Calculated properties

KMgCuS2 in P2/c, monoclinic by PBEsol+D3(BJ) (remark: doubtful: it includes the strain energy of another functional's geometry) => enthalpy of formation -1.06 eV/atom
TaNi5Al4 in P4/mmm, tetragonal by DFT-PBEsol => enthalpy of formation -0.59 eV/atom
RbLiGeF6 in P312 by DFT-PBEsol => enthalpy of formation -2.78 eV/atom
HgMg5Se4Te2 in P3m1, trigonal by DFT (LDA) (remark: doubtful: it includes the strain energy of another functional's geometry) => enthalpy of formation -0.92 eV/atom
MnPt2Sn in Fm-3m, cubic by MS2 (remark: doubtful: it includes the strain energy of another functional's geometry) => enthalpy of formation -0.44 eV/atom
V6OsCo in Pm-3, cubic by BEEF-vdW => enthalpy of formation -0.23 eV/atom
CaPt6B2 in P6/mmm, hexagonal by r2SCAN+SOC => enthalpy of formation -0.60 eV/atom
FeCu2Ga in P4/mmm, tetragonal by DFT (LDA) => enthalpy of formation -0.07 eV/atom
Nb5Se3S in Cm, monoclinic by MACE-MPA-0 (machine-learned potential) => enthalpy of formation -0.75 eV/atom
ZrScCu in P4/nmm, tetragonal by SevenNet-l3i5 (machine-learned potential) => enthalpy of formation -0.17 eV/atom
SnSiC2 in Pmm2 by MS2 => enthalpy of formation 0.77 eV/atom
Ga2NP in Cm, monoclinic by DFT (LDA) => enthalpy of formation -0.49 eV/atom
Li2CdSiTe4 in I-42m, tetragonal by DFT-PBEsol => enthalpy of formation -0.47 eV/atom
Ir2Ni4In2C in P4/mmm, tetragonal by DFT (r2SCAN) => enthalpy of formation -0.10 eV/atom
Mg3NbIr4 in I4/mmm, tetragonal by DFT (LDA) (remark: doubtful: it includes the strain energy of another functional's geometry) => enthalpy of formation -0.48 eV/atom
MgCdCu2O4 in Cmmm by DFT (LDA) (remark: doubtful: it includes the strain energy of another functional's geometry) => enthalpy of formation -1.40 eV/atom